DFT results

| Formula | Space group | Theory | Result |
|---|---|---|---|
| KBaVCl₆ | P3̄1c, #163 | r2SCAN+U+rVV10 | unsigned quadrupole coupling constant (QCC) of Ba 52.6 MHz; highest NQR transition frequency for Ba 26.3 MHz; Vzz at the V nucleus 7.37 ×10²¹ V/m²; asymmetry parameter of the electric field gradient at V 0.00; unsigned quadrupole coupling constant (QCC) of V 9.27 MHz; highest NQR transition frequency for V 1.99 MHz |
| ReH2Cl6 | C2/c | r2SCAN+rVV10 | unsigned quadrupole coupling constant (QCC) of H 0.152 MHz; highest NQR transition frequency for H 0.114 MHz |
| LaAuZnAl2 | I-4m2 | r2SCAN | unsigned quadrupole coupling constant (QCC) of Zn 10.3 MHz; highest NQR transition frequency for Zn 3.09 MHz; Vzz at the Al nucleus -0.49 ×10²¹ V/m²; asymmetry parameter of the electric field gradient at Al 0.24; unsigned quadrupole coupling constant (QCC) of Al 1.73 MHz; highest NQR transition frequency for Al 0.512 MHz |
| Y₈SiTe₃S₃ | R3̄m, #166 | r2SCAN+rVV10 | unsigned quadrupole coupling constant (QCC) of S 1.25 MHz; highest NQR transition frequency for S 0.715 MHz |
| CdCl2·H2O | Cmcm | r2SCAN+rVV10 | unsigned quadrupole coupling constant (QCC) of Cl 14.6 MHz; highest NQR transition frequency for Cl 7.32 MHz |
| MgPaPuO₆ | P3̄1c, #163 | r2SCAN+U | unsigned quadrupole coupling constant (QCC) of O 1.93 MHz; highest NQR transition frequency for O 0.516 MHz |
| SrAu₉Bi₂ | R3̄m, #166 | r2SCAN | unsigned quadrupole coupling constant (QCC) of Bi 105 MHz; highest NQR transition frequency for Bi 17.5 MHz |
| EuZnIO₆ | P312, #149 | r2SCAN | unsigned quadrupole coupling constant (QCC) of I 11.1 MHz; highest NQR transition frequency for I 3.09 MHz; Vzz at the O nucleus 13.8 ×10²¹ V/m²; asymmetry parameter of the electric field gradient at O 0.40; unsigned quadrupole coupling constant (QCC) of O 8.52 MHz; highest NQR transition frequency for O 2.48 MHz |
| BaSrCa2Cl8 | P2/m | r2SCAN+rVV10 | unsigned quadrupole coupling constant (QCC) of Sr 19.9 MHz; highest NQR transition frequency for Sr 3.26 MHz; Vzz at the Ca nucleus 1.83 ×10²¹ V/m²; asymmetry parameter of the electric field gradient at Ca 0.17; unsigned quadrupole coupling constant (QCC) of Ca 1.81 MHz; highest NQR transition frequency for Ca 0.387 MHz |
| Ca₂RuInN | P4/mmm, #123 | r2SCAN | unsigned quadrupole coupling constant (QCC) of Ru 162 MHz; highest NQR transition frequency for Ru 48.7 MHz; Vzz at the In nucleus -5.59 ×10²¹ V/m²; asymmetry parameter of the electric field gradient at In 0.00; unsigned quadrupole coupling constant (QCC) of In 104 MHz; highest NQR transition frequency for In 17.4 MHz |
| Nb₂CoRh | P4/mmm, #123 | r2SCAN | unsigned quadrupole coupling constant (QCC) of Co 11.1 MHz; highest NQR transition frequency for Co 2.38 MHz; Vzz at the Rh nucleus 5.02 ×10²¹ V/m²; asymmetry parameter of the electric field gradient at Rh 0.00 |
| ordered CaIn₀.₅Ga₀.₅ | P4/mmm, #123 | r2SCAN | unsigned quadrupole coupling constant (QCC) of In 42.7 MHz; highest NQR transition frequency for In 7.12 MHz; Vzz at the Ga nucleus 0.93 ×10²¹ V/m²; asymmetry parameter of the electric field gradient at Ga 0.00; unsigned quadrupole coupling constant (QCC) of Ga 3.86 MHz; highest NQR transition frequency for Ga 1.93 MHz |